Calculated properties

When the nearest metal to an H on metal at interstitial H (charge -1) in indium gallium oxide (amorphous, 2 In per 1 Ga) is calculated with DFT (r2SCAN) (remark: such values missed their lab check, which had only other elements; a learned potential made the glass; some sites include a lasting rearrangement of the glass; most sites probably have a lower form), the mean absolute ¹¹⁵In NQCC (C_Q) for 21 sites occupied by In is 245 MHz, the smallest ¹¹⁵In NMR quadrupolar coupling magnitude C_Q among 21 sites where the atom in question is indium is 88 MHz, the highest absolute value of C_Q(¹¹⁵In) across 21 sites occupied by indium is 446 MHz, the SD (1σ) of abs(C_Q) for ¹¹⁵In over 21 In sites is 91 MHz, the mean magnitude of the nuclear quadrupole coupling constant C_Q of ¹¹⁵In over the 4 sites bonded to 4 O and 1 H is 223 MHz and the mean magnitude of the nuclear quadrupole coupling constant C_Q of ¹¹⁵In over the 14 sites bonded to 5 O and 1 H is 245 MHz.

When a metal with a share of the trapped electrons at an O vacancy holding one H (charge -1; with two electrons trapped on metals) in amorphous In2O3 (a-In2O3) is calculated with HSE06 on r2SCAN geometries (remark: such values missed their lab check, which had only other elements; a learned potential made the glass; most sites may ionize in a larger cell; some sites aren't minima in HSE06; some sites include a lasting rearrangement of the glass; most sites are probably less stable than at charge +1), the mean absolute ¹¹⁵In NQCC (C_Q) for 17 sites occupied by In is 235 MHz, the smallest ¹¹⁵In NMR quadrupolar coupling magnitude C_Q among 17 sites where the atom in question is indium is 86 MHz, the highest absolute value of C_Q(¹¹⁵In) across 17 sites occupied by indium is 405 MHz, the SD (1σ) of abs(C_Q) for ¹¹⁵In over 17 In sites is 75 MHz, the ¹¹⁵In NMR quadrupolar coupling magnitude abs(C_Q), averaged over the 3 sites with 3 In–O bonds each is 334 MHz and the ¹¹⁵In NMR quadrupolar coupling magnitude abs(C_Q), averaged over the 8 sites with 4 In–O bonds each is 225 MHz.

When the metal atom (of those within 4 Å) whose 1s level changes most at interstitial H (charge +1) in amorphous InGaZnO4 of low density (5.53 g/cm³) is calculated with DFT (r2SCAN) (remark: such values missed their lab check, which had only other elements; a learned potential made the glass; some sites include a lasting rearrangement of the glass), the mean absolute ¹¹⁵In NQCC (C_Q) for 12 sites occupied by In is 249 MHz, the smallest ¹¹⁵In NMR quadrupolar coupling magnitude C_Q among 12 sites where the atom in question is indium is 163 MHz, the highest absolute value of C_Q(¹¹⁵In) across 12 sites occupied by indium is 328 MHz, the SD (1σ) of abs(C_Q) for ¹¹⁵In over 12 In sites is 47 MHz and the ¹¹⁵In NMR quadrupolar coupling magnitude abs(C_Q), averaged over the 8 sites with 5 In–O bonds each is 264 MHz.